Formula; Case; Method; Remark; Result
isolated neutral Ca–Pd atom pair; zero of energy at infinitely separated atoms, lowest electronic state obtained; scalar-relativistic LDA; not checked against measurements; "interaction energy (1.2 Å apart) 42.15 eV; interaction energy (1.3 Å apart) 25.05 eV; interaction energy (1.4 Å apart) 14.07 eV; interaction energy (1.5 Å apart) 7.088 eV; interaction energy (1.6 Å apart) 2.715 eV; interaction energy (1.8 Å apart) -1.622 eV"
an isolated pair of neutral As and Rh atoms; lowest electronic state found, relative to the separate atoms; scalar-relativistic CCSD(T); not checked against measurements; "interaction energy (1.6 Å apart) 5.181 eV; interaction energy (1.8 Å apart) -0.827 eV; interaction energy (2 Å apart) -2.630 eV"
isolated neutral Zn–I atom pair; zero of energy at infinitely separated atoms, lowest electronic state obtained; scalar-relativistic Hartree-Fock; not checked against measurements; "interaction energy (2.2 Å apart) -0.504 eV; interaction energy (2.4 Å apart) -1.091 eV"
isolated neutral Kr–Os atom pair; zero of energy at infinitely separated atoms, lowest electronic state obtained; scalar-relativistic PBE0; "not checked against measurements; lacks spin-orbit coupling, which matters here"; "interaction energy (1.8 Å apart) 7.317 eV; interaction energy (2 Å apart) 3.262 eV; interaction energy (2.2 Å apart) 1.727 eV; interaction energy (2.4 Å apart) 0.855 eV; interaction energy (2.6 Å apart) 0.456 eV; interaction energy (2.8 Å apart) 0.263 eV"
isolated neutral N–Pd atom pair; zero of energy at infinitely separated atoms, lowest electronic state obtained; scalar-relativistic MP2; not checked against measurements; interaction energy (1.6 Å apart) -1.308 eV
isolated neutral Co–Sr atom pair; zero of energy at infinitely separated atoms, lowest electronic state obtained; scalar-relativistic CCSD(T); not checked against measurements; "interaction energy (0.8 Å apart) 299.4 eV; interaction energy (0.9 Å apart) 172.8 eV; interaction energy (1 Å apart) 103.1 eV; interaction energy (1.1 Å apart) 62.79 eV; interaction energy (1.2 Å apart) 38.46 eV; interaction energy (1.3 Å apart) 23.38 eV"
isolated neutral Ga–Cs atom pair; zero of energy at infinitely separated atoms, lowest electronic state obtained; scalar-relativistic r2SCAN; not checked against measurements; "interaction energy (0.7 Å apart) 807.9 eV; interaction energy (0.8 Å apart) 489.3 eV; interaction energy (0.9 Å apart) 300.2 eV; interaction energy (1 Å apart) 190.3 eV; interaction energy (1.1 Å apart) 125.2 eV; interaction energy (1.2 Å apart) 84.72 eV"
isolated neutral Si–Ca atom pair; zero of energy at infinitely separated atoms, lowest electronic state obtained; scalar-relativistic MP2; not checked against measurements; "interaction energy (0.45 Å apart) 896.8 eV; interaction energy (0.5 Å apart) 667.2 eV; interaction energy (0.6 Å apart) 399.4 eV; interaction energy (0.7 Å apart) 261.1 eV; interaction energy (0.8 Å apart) 180.9 eV; interaction energy (0.9 Å apart) 123.4 eV"
isolated neutral N–Br atom pair; zero of energy at infinitely separated atoms, lowest electronic state obtained; scalar-relativistic MP2; not checked against measurements; "interaction energy (0.5 Å apart) 525.6 eV; interaction energy (0.6 Å apart) 305.4 eV; interaction energy (0.7 Å apart) 186.6 eV; interaction energy (0.8 Å apart) 113.3 eV; interaction energy (0.9 Å apart) 66.77 eV; interaction energy (1 Å apart) 37.96 eV"
isolated neutral C–Mn atom pair; zero of energy at infinitely separated atoms, lowest electronic state obtained; scalar-relativistic PBE0; not checked against measurements; "interaction energy (0.35 Å apart) 883.0 eV; interaction energy (0.4 Å apart) 633.4 eV; interaction energy (0.45 Å apart) 464.2 eV; interaction energy (0.5 Å apart) 340.9 eV; interaction energy (0.6 Å apart) 182.5 eV; interaction energy (0.7 Å apart) 98.80 eV"
isolated neutral Ni–Cs atom pair; zero of energy at infinitely separated atoms, lowest electronic state obtained; scalar-relativistic ωB97M-V; not checked against measurements; "interaction energy (0.7 Å apart) 711.3 eV; interaction energy (0.8 Å apart) 426.8 eV; interaction energy (0.9 Å apart) 255.9 eV; interaction energy (1 Å apart) 155.0 eV; interaction energy (1.1 Å apart) 95.50 eV; interaction energy (1.2 Å apart) 59.70 eV"
an isolated pair of neutral Tc and Pd atoms; lowest electronic state found, relative to the separate atoms; scalar-relativistic ωB97M-V; not checked against measurements; "interaction energy (1.3 Å apart) 45.14 eV; interaction energy (1.4 Å apart) 27.82 eV; interaction energy (1.5 Å apart) 17.31 eV; interaction energy (1.6 Å apart) 10.80 eV; interaction energy (1.8 Å apart) 3.375 eV; interaction energy (2 Å apart) -0.118 eV"
isolated neutral Li–Fe atom pair; zero of energy at infinitely separated atoms, lowest electronic state obtained; scalar-relativistic r2SCAN; not checked against measurements; "interaction energy (0.3 Å apart) 705.3 eV; interaction energy (0.35 Å apart) 476.6 eV; interaction energy (0.4 Å apart) 334.3 eV; interaction energy (0.45 Å apart) 242.4 eV; interaction energy (0.5 Å apart) 180.5 eV; interaction energy (0.6 Å apart) 104.9 eV"
isolated neutral K–Ca atom pair; zero of energy at infinitely separated atoms, lowest electronic state obtained; scalar-relativistic Hartree-Fock; not checked against measurements; "interaction energy (0.2 Å apart) 7451.6 eV; interaction energy (0.25 Å apart) 4814.3 eV; interaction energy (0.3 Å apart) 3201.8 eV; interaction energy (0.35 Å apart) 2196.8 eV; interaction energy (0.4 Å apart) 1567.2 eV; interaction energy (0.45 Å apart) 1155.6 eV"
an isolated pair of neutral O and P atoms; lowest electronic state found, relative to the separate atoms; scalar-relativistic CCSD(T); not checked against measurements; "interaction energy (0.8 Å apart) 68.33 eV; interaction energy (0.9 Å apart) 34.51 eV; interaction energy (1 Å apart) 15.00 eV; interaction energy (1.1 Å apart) 4.116 eV; interaction energy (1.2 Å apart) -1.707 eV; interaction energy (1.3 Å apart) -4.577 eV"
an isolated pair of neutral N and Ga atoms; lowest electronic state found, relative to the separate atoms; scalar-relativistic MP2; not checked against measurements; "interaction energy (0.4 Å apart) 861.2 eV; interaction energy (0.45 Å apart) 603.1 eV; interaction energy (0.5 Å apart) 430.7 eV; interaction energy (0.6 Å apart) 233.1 eV; interaction energy (0.7 Å apart) 134.7 eV; interaction energy (0.8 Å apart) 80.92 eV"